DFT results

[r2SCAN-D4//ωB97X-D3(BJ)] gas-phase dissociative electron attachment e⁻ + CoCp(CO)(NH3) → Co(CO)(NH3) + Cp⁻ (remark: not checked against measurements; the double hybrid and the other functionals disagree; a ground state's spin is unsure): 0 K thermochemical limit for the reaction = 1.02 eV
[r2SCAN+rVV10] free-standing (001) slab of monoclinic (P21/c) Hf0.5Zr0.5O2 with 6 cation layers, alternating Hf/Zr layers, coverage of 2 HF per 27 Å² surface cell on each side (remark: not checked against measurements; sensitive to the arrangement of H): avg. F bond length (F CN = 2, lower-E_vac side) = 2.13 Å, average Bader charge of 2-fold cation-coordinated fluorine at the lower-vacuum-level surface = -0.77 e, avg. O bond length (O CN = 2, lower-E_vac side) = 1.99 Å, average Bader charge of 2-fold cation-coordinated oxygen at the lower-vacuum-level surface = -1.24 e, avg. O bond length (O CN = 3, lower-E_vac side) = 2.10 Å, average Bader charge of 3-fold cation-coordinated oxygen at the lower-vacuum-level surface = -1.31 e
[r2SCAN+rVV10] atomic H adsorbed on bare WC(0001), ending in W, θ = 1.14 nm⁻²: surface distortion energy = 0.03 eV, interaction energy between the deformed adsorbate and the deformed surface = -3.56 eV, adsorption energy contribution from nonlocal vdW correlation = -0.04 eV, change in zero-point vibrational energy on adsorption = 0.21 eV, highest-frequency harmonic mode of the adsorbate = 1153 cm-1
[r2SCAN + Boltzmann transport] L10 PdZn [P4/mmm] (remark: this method missed its lab check): ρ_a(673 K), phonon-limited = 11.5 uOhm cm, phonon-limited electrical resistivity along c at 673 K = 6.13 uOhm cm, direction-averaged phonon-limited resistivity at 673 K = 8.91 uOhm cm
[B2GP-PLYP-D3(BJ)//ωB97X-D3(BJ)] gas-phase dissociative electron attachment e⁻ + In(CH2SiMe3)Cl2 → InCl2 + CH2SiMe3⁻ (remark: not checked against measurements): 0 K thermochemical limit for the reaction = 2.00 eV
[HSE06-D3(BJ)//r2SCAN+rVV10] α-cristobalite SiO2(101) with a single-silanol surface concentration of 4.9 × 10¹⁴ cm⁻², reaction O-SiH2(NEt2)* + OH → O-SiH(NEt2)* + H2O (hydrogen abstraction by a radical; following O-H* + SiH2(NEt2)2 → O-SiH2(NEt2)* + HNEt2; the grafted Si is bonded to one O of the surface), calculated in a cell of 1.63 square nanometers (remark: not checked against measurements; no saddle was found): overall ΔE‡ including the desorption step (greatest rise from any state to any that follows it) = 0.58 eV
[r2SCAN+rVV10] clean NiSi(010) with adsorbed NO, face indexed in Pnma with b the shortest axis, molecular adsorption, coverage 0.89 nm⁻² (remark: not checked against measurements; the thin slab distorts; the surface is metastable, as it has a lower form; at best metastable, as a reacted form is lower in r2SCAN+rVV10): electronic adsorption energy ΔE_ads, exothermic negative = -2.67 eV
[r2SCAN+rVV10 on rev-vdW-DF2 geometries] anatase-type TiO2 with a clean exposed (101) plane, ordered monolayer of the phosphonic acid C10H6F17O3P (R-PO(OH)2 → RPO3H* + H*, R = 1H,1H,2H,2H-perfluorodecyl, H* on a surface anion), 2.07 × 10¹⁴ molecules/cm², 2 per cell (remark: this kind of calculation missed its lab check; such changes were mostly too negative): Φ_coated − Φ_uncoated (step in E_vac at zero band bending) = 0.06 eV
[r2SCAN] tetragonal (P42/nmc) HfO2, clamped to the polar phase's (111) plane at +1% biaxial strain, in its own lowest orientation (remark: not checked against measurements): average high-frequency dielectric constant ε_∞ = 4.72
[transition-state theory on optB88-vdW//r2SCAN+rVV10] clean Cu(111) surface, reaction HfCp(NMe2)3 → Hf(C5H5)(NMe2)2* + NMe2* (HfCp(NMe2)3 = (cyclopentadienyl)tris(dimethylamido)hafnium) at a full inhibitor layer of benzenethiol (bound by PhSH → C6H5S* + ½ H2; 5.4 per nm²), less one molecule per cell,, surface cell area 1.48 nm², p = 10 Pa (remark: not checked against measurements; a surface atom is drawn up, over an unknown barrier; from a constrained structure, not a true saddle; the final products' energy is unknown; the inhibitors move aside, over an unknown barrier; with estimated vibrations): common logarithm of the net per-site reaction rate in s⁻¹ at 150 °C, competition from other reactions ignored = -37.5, common logarithm of the net per-site reaction rate in s⁻¹ at 250 °C, competition from other reactions ignored = -31.4, common logarithm of the net per-site reaction rate in s⁻¹ at 350 °C, competition from other reactions ignored = -27.2
[LDA] ZnO (wurtzite), Sr content 33.3% of cation sites, unstressed, one Zn32Sr16O48 SQS, +P to −P along the lowest unconstrained path located, 48 f.u. switched (remark: not checked against measurements; the path passes a structure below both polar states): polarization switching barrier = 10.1 meV per formula unit
[LAK on r2SCAN geometries] amorphous In-Zn oxide (In:Zn = 1:1), O atom (of those within 4 Å) whose 1s level changes most at an O vacancy (charge +2) (remark: such values missed their lab check; a learned potential made the glass; some sites aren't minima in HSE06; some sites include a lasting rearrangement of the glass): 16-site mean of the magnitude of C_Q = eQV_zz/h for O-17 = 2.80 MHz, ¹⁷O C_Q magnitude (min of 16 sites) = 1.47 MHz, ¹⁷O NMR quadrupolar coupling magnitude abs(C_Q), highest of 16 sites = 6.02 MHz, spread (1 s.d.) in the absolute value of the nuclear quadrupole coupling constant C_Q of ¹⁷O among 16 sites = 1.19 MHz, mean abs(C_Q) of ¹⁷O bonded to 2 In and 2 Zn (6 sites) = 2.48 MHz, mean abs(C_Q) of ¹⁷O bonded to 3 In and 1 Zn (4 sites) = 2.03 MHz